Simulation summary

cubic BAs (F-43m), S on As's site, neutral, 1 unpaired electron by HSE06 (remark: from a small supercell, whose images affect the defect strongly; the force constants are rough) → on-site force constant of S along the softest direction 9.3 eV/Å², S self-force constant in the principal direction of intermediate stiffness 17.8 eV/Å², on-site force constant of S along the stiffest direction 17.8 eV/Å²